Relaxed structures from a DFT study of one Sr atom on free-standing monolayer GaS with one S vacancy in the upper face

They can include metastable forms and reference structures, such as a clean host or a free molecule. Learned potentials proposed many of the starting structures, and made any amorphous part.

A slab (Ga32S31Sr), relaxed in r2SCAN+rVV10:
64
Lattice="14.3082 0 0 -7.1541 12.3913 0 0 0 19" pbc="T T F"
S 8.907 3.221 6.514
S -0.086 12.342 6.487
S 14.225 0.01 6.627
S 7.132 6.262 6.64
S -3.586 12.361 6.612
S 10.651 0.017 6.667
S 1.752 3.065 6.675
S 5.326 3.103 6.67
S 12.47 3.078 6.724
S -3.572 6.241 6.686
S 0.021 6.193 6.701
S 3.563 6.18 6.72
S -5.353 9.322 6.652
S -1.738 9.275 6.667
S 1.874 9.311 6.802
S 5.337 9.347 6.819
Ga 8.765 1.127 7.558
Ga 1.754 0.961 7.68
Ga 5.368 0.994 7.675
Ga -0.034 4.109 7.725
Ga 3.527 4.096 7.749
Ga 7.136 4.178 7.676
Ga 10.674 4.155 7.707
Ga 8.926 7.273 7.731
Ga -3.538 10.312 7.716
Ga 0.027 10.365 7.725
Ga 12.462 0.987 7.833
Ga -1.767 7.233 7.761
Ga 1.798 7.225 7.81
Ga 5.354 7.234 7.775
Ga 7.189 10.377 7.77
Ga 3.589 10.462 7.918
Ga 9 1.267 9.945
Ga 1.654 0.615 10.09
Ga 5.47 0.993 10.121
Ga 11.466 1.092 10.086
Ga 7.108 4.184 10.119
Ga -0.054 4.081 10.151
Ga 3.54 4.053 10.195
Ga 10.586 4.261 10.154
Ga -1.726 7.239 10.199
Ga 1.834 7.215 10.244
Ga 5.427 7.207 10.195
Ga 8.929 7.297 10.175
Ga -3.453 10.287 10.163
Ga 0.139 10.382 10.168
Ga 7.367 10.62 10.209
Ga 3.796 10.383 10.413
S 7.358 0.073 11.18
S 1.65 2.835 11.198
S 5.358 3.062 11.208
S 12.38 3.118 11.194
S 8.845 3.204 11.234
S 5.62 9.258 11.235
S -3.51 12.361 11.192
S 0.028 6.131 11.284
S 3.603 6.131 11.286
S 7.185 6.198 11.269
S -3.572 6.285 11.26
S -5.27 9.343 11.259
S -1.649 9.312 11.252
S 1.889 9.308 11.296
S 4.377 12.088 11.917
Sr -0.425 1.056 12.513

A slab (Ga32S31Sr), relaxed in r2SCAN+rVV10:
64
Lattice="14.3082 0 0 -7.1541 12.3913 0 0 0 19" pbc="T T F"
S 5.238 9.247 6.239
S 3.453 12.339 6.239
S 7.107 12.387 6.177
S 1.669 9.247 6.349
S 3.464 0.043 6.416
S 1.75 3.013 6.417
S 8.923 3.106 6.395
S 12.505 3.092 6.4
S -0.068 6.156 6.411
S 3.509 6.166 6.391
S 7.131 6.209 6.395
S 10.671 6.183 6.447
S -1.876 9.289 6.411
S 8.911 9.317 6.399
S -0.08 12.381 6.391
S 5.335 3.103 6.459
Ga 12.467 0.927 7.27
Ga 7.017 10.367 7.268
Ga 5.263 0.996 7.446
Ga 8.905 1.008 7.401
Ga 3.475 4.094 7.447
Ga 5.305 7.243 7.401
Ga 3.48 10.293 7.354
Ga 0.026 4.076 7.471
Ga 7.142 4.146 7.458
Ga 10.733 4.099 7.481
Ga -1.838 7.223 7.478
Ga 1.715 7.202 7.454
Ga 8.896 7.279 7.48
Ga -0.078 10.309 7.453
Ga -3.631 10.41 7.47
Ga 1.594 0.944 7.782
Ga 12.562 0.607 9.685
Ga 6.788 10.609 9.683
Ga 8.957 1.014 9.833
Ga 5.337 7.284 9.833
Ga 3.437 10.268 9.814
Ga 5.37 0.983 9.876
Ga 0.033 4.089 9.927
Ga 10.792 4.055 9.923
Ga 3.516 4.193 9.877
Ga 7.272 4.221 9.893
Ga -1.84 7.221 9.904
Ga 1.713 7.199 9.897
Ga 8.888 7.352 9.922
Ga -0.082 10.309 9.896
Ga -3.617 10.407 9.926
S 7.19 0.007 10.94
S 12.638 2.788 10.858
S 5.397 3.138 10.875
S 3.581 6.258 10.941
S 5.267 9.329 10.893
S 8.714 9.585 10.858
S 3.538 12.321 10.894
Sr 1.131 0.678 11.048
S 8.974 3.07 10.98
S -0.081 6.169 10.986
S 10.68 6.189 10.967
S 7.125 6.271 10.98
S -1.872 9.272 10.986
S 1.692 9.26 10.964
S 1.863 3.382 11.265
S -3.314 12.35 11.264
Ga 3.914 2.266 12.823

A slab (Ga32S31Sr), relaxed in r2SCAN+rVV10:
64
Lattice="14.3082 0 0 -7.1541 12.3913 0 0 0 19" pbc="T T F"
Sr 1.636 0.628 6.552
S -1.793 3.157 7.443
S 1.801 3.259 7.477
S 3.583 6.209 7.548
S 5.265 9.235 7.459
S 3.416 12.375 7.46
S 7.07 0.027 7.641
S 5.417 3.094 7.624
S 8.964 3.126 7.634
S -3.547 6.286 7.582
S -0.028 6.267 7.608
S 7.194 6.277 7.631
S -5.273 9.462 7.599
S 1.745 9.337 7.68
S -1.845 9.431 7.743
S 6.872 12.255 8.393
Ga -0.005 4.123 8.593
Ga 3.591 4.149 8.623
Ga 10.787 4.199 8.631
Ga 3.603 10.369 8.649
S 3.425 0.253 8.652
Ga 8.904 1.024 8.685
Ga 12.09 1.222 8.726
Ga 7.19 4.195 8.682
Ga 1.802 7.229 8.663
Ga 5.319 7.25 8.657
Ga -1.776 7.299 8.718
Ga 9 7.324 8.683
Ga 7.046 9.902 8.818
Ga -0.011 10.391 8.789
Ga 5.541 1.169 8.929
Ga -3.601 10.315 9.001
Ga 0.075 0.026 10.811
Ga 2.207 0.944 10.927
Ga 0.067 4.067 11.043
Ga 9.016 1.018 11.143
Ga 12.388 1.233 11.142
Ga 3.681 4.171 11.069
Ga 7.211 4.173 11.116
Ga 10.82 4.188 11.079
Ga 1.853 7.221 11.092
Ga 5.376 7.265 11.103
Ga 9.018 7.295 11.142
Ga 3.687 10.381 11.122
Ga -1.713 7.231 11.16
Ga 0.055 10.369 11.23
Ga 5.606 1.097 11.348
Ga 7.227 10.097 11.255
Ga -3.509 10.25 11.419
S 1.929 3.036 12.017
S 9.023 3.133 12.127
S 0.09 6.143 12.139
S 7.204 6.246 12.138
S -3.524 6.22 12.194
S 3.618 6.192 12.183
S 1.882 9.295 12.151
S 3.787 0.012 12.326
S 10.763 0.019 12.266
S -1.747 3.232 12.254
S 5.448 3.209 12.279
S 5.348 9.243 12.296
S 7.322 0.002 12.387
S -5.304 9.206 12.448
S -1.652 9.239 12.351
